DFT results

We ran r2SCAN on wurtzite AlN containing 16.7 at.% yttrium relative to total cations ((0001) film, +3% biaxial strain, one Al<sub>40</sub>Y<sub>8</sub>N<sub>48</sub> SQS) (remark: not checked against measurements) and found that its static dielectric constant perpendicular to c at fixed strain is 9.79 and its κ<sub>33</sub> (static, fixed strain) is 12.22. When an ordered alloy with Pb on 1 of 16 Si sites in Si (Fd-3m) (neutral Si15Pb cell of symmetry F-43m, in shear on (111) along [11-2], other stresses relaxed) is calculated with PBEsol, the shear component of the Cauchy stress at an imposed shear strain of 21% is 5.09 GPa, the shear component of the Cauchy stress at an imposed shear strain of 24.5% is 5.32 GPa, the shear component of the Cauchy stress at an imposed shear strain of 26.9% is 5.42 GPa, the shear component of the Cauchy stress at an imposed shear strain of 28% is 5.40 GPa, the shear component of the Cauchy stress at an imposed shear strain of 29.8% is 5.26 GPa and the shear component of the Cauchy stress at an imposed shear strain of 31.5% is 5.05 GPa. When off-center H on Ir's site in Ir (Fm-3m) is calculated with r2SCAN, the relaxation volume V<sub>rel</sub> calculated with a supercell of 216 lattice sites is -3.8 Å^3, the nearest defect atom–Ir distance is 1.84 Å, the distance of the H defect atom from the centre of its site is 1.27 Å and the net atomic charge of the H defect atom from Bader analysis is -0.07 e. We ran rev-vdW-DF2 on adsorbed SiH<sub>3</sub> on Cu(111) (remark: this method missed its lab check) and found that its E<sub>form</sub> using SiH<sub>4</sub> gas and H<sub>2</sub> gas as references is -0.54 eV.